DFT results

[r²SCAN] magnesium vanadium oxide Mg2V2O7 (space group C2/m, monoclinic): density = 3.29 g cm⁻³, E_compound − E_competing phases = 14 meV/atom, atomisation energy per atom = 5.74 eV per atom; vs experiment: Mg2V2O7 (triclinic, P-1): density 3.1 g/cm³ (observed density)